RhGeO₄ in I4₁md, No. 109; r2SCAN; spin stiffness D: 107 meV Å²; exchange stiffness constant: 0.72 pJ/m
Sc3CoRu2Sn3 in P-62m; r2SCAN; spin stiffness D: 170 meV Å²; exchange stiffness constant: 0.43 pJ/m
Sc₆MnGa₅ intermetallic in Immm, No. 71; r2SCAN; spin stiffness D: 526 meV Å²; exchange stiffness constant: 2.2 pJ/m
Ba₃MgPt₂O₉ (barium magnesium platinum oxide) in P3̄m1, No. 164; r2SCAN; spin stiffness D: 529 meV Å²; exchange stiffness constant: 2.1 pJ/m
LaMgIrO₆ (lanthanum magnesium iridium oxide) in P312, No. 149; r2SCAN; spin stiffness D: 100 meV Å²; exchange stiffness constant: 0.66 pJ/m
YNi₄Ag intermetallic in F4̄3m, No. 216; r2SCAN; spin stiffness D: 484 meV Å²; exchange stiffness constant: 3.3 pJ/m
TiCrP (titanium chromium phosphide) in P6̄2m, No. 189; r2SCAN; spin stiffness D: 755 meV Å²; exchange stiffness constant: 2.3 pJ/m
Ti₂NbCo₃ intermetallic in Imma, No. 74; r2SCAN; spin stiffness D: 646 meV Å²; exchange stiffness constant: 12 pJ/m
VMn₂As (vanadium manganese arsenide) in Fm3̄m, No. 225; r2SCAN; spin stiffness D: 1020 meV Å²; exchange stiffness constant: 30 pJ/m
LiBaHgF₆ (lithium barium mercury fluoride) in P312, No. 149; r2SCAN; spin stiffness D: 191 meV Å²; exchange stiffness constant: 0.52 pJ/m
YScRuO₆ (yttrium scandium ruthenium oxide) in P3̄1c, No. 163; r2SCAN; spin stiffness D: 248 meV Å²; exchange stiffness constant: 1.8 pJ/m
CaAg₂IrF₈ (calcium silver iridium fluoride) in P2/m, No. 10; r2SCAN; spin stiffness D: 217 meV Å²; exchange stiffness constant: 0.52 pJ/m
D019 TiCo₃; r2SCAN; spin stiffness D: 739 meV Å²; exchange stiffness constant: 20 pJ/m
Y₄Sn₂Sb (yttrium tin antimonide) in I4̄2d, No. 122; r2SCAN; spin stiffness D: 2230 meV Å²; exchange stiffness constant: 4.5 pJ/m
GaCr₂O₆ (gallium chromium oxide) in P4₂/mnm, No. 136; r2SCAN; spin stiffness D: 511 meV Å²; exchange stiffness constant: 7.1 pJ/m
K₃CdCr₂Cl₉ (potassium cadmium chromium chloride) in P3̄m1, No. 164; r2SCAN; spin stiffness D: 292 meV Å²; exchange stiffness constant: 2.5 pJ/m
Sr₂MgRuO₆ (strontium magnesium ruthenium oxide) in R3̄, No. 148; r2SCAN; spin stiffness D: 157 meV Å²; exchange stiffness constant: 1.0 pJ/m
Ba2LaIrO6 in C2/m; r2SCAN; spin stiffness D: 441 meV Å²; exchange stiffness constant: 2.2 pJ/m
VRuGe (vanadium ruthenium germanide) in P3̄m1, No. 164; r2SCAN; spin stiffness D: 2700 meV Å²; exchange stiffness constant: 14 pJ/m
Co₆NiAs₄ (cobalt nickel arsenide) in P6̄m2, No. 187; r2SCAN; spin stiffness D: 621 meV Å²; exchange stiffness constant: 4.4 pJ/m
LiRuO₄ (lithium ruthenium oxide) in Cmcm, No. 63; r2SCAN; spin stiffness D: 180 meV Å²; exchange stiffness constant: 0.94 pJ/m
BaGaF₆ (barium gallium fluoride) in R3̄m, No. 166; r2SCAN; spin stiffness D: 326 meV Å²; exchange stiffness constant: 1.2 pJ/m
Ba₃LaRh₂O₉ (barium lanthanum rhodium oxide) in P3̄m1, No. 164; r2SCAN; spin stiffness D: 396 meV Å²; exchange stiffness constant: 2.2 pJ/m
YCu₃Pt₄O₁₂ (yttrium copper platinum oxide) in Im3̄, No. 204; r2SCAN; spin stiffness D: 620 meV Å²; exchange stiffness constant: 2.5 pJ/m
V₃Fe₄Zn intermetallic in R3̄m, No. 166; r2SCAN; spin stiffness D: 842 meV Å²; exchange stiffness constant: 16 pJ/m
quadruple perovskite BiCu₃Cr₄O₁₂ in Im3̄, No. 204; r2SCAN; spin stiffness D: 598 meV Å²; exchange stiffness constant: 7.4 pJ/m
TiFe2Al5 in I4/mmm; r2SCAN; spin stiffness D: 255 meV Å²; exchange stiffness constant: 4.0 pJ/m
CaPtSbO₆ in P3̄1c, No. 163; r2SCAN; spin stiffness D: 387 meV Å²; exchange stiffness constant: 1.3 pJ/m
Cu₂IBr₄ in P1, No. 1; r2SCAN; spin stiffness D: 160 meV Å²; exchange stiffness constant: 0.32 pJ/m
Sr₂HfRuO₆ (strontium hafnium ruthenium oxide) in Fm3̄m, No. 225; r2SCAN; spin stiffness D: 530 meV Å²; exchange stiffness constant: 3.3 pJ/m
Sr₃CrV₂O₉ (strontium chromium vanadium oxide) in P3̄m1, No. 164; r2SCAN; spin stiffness D: 551 meV Å²; exchange stiffness constant: 2.6 pJ/m
ordered Ta₀.₅Nb₀.₅Co₂ in F4̄3m, No. 216; r2SCAN; spin stiffness D: 495 meV Å²; exchange stiffness constant: 16 pJ/m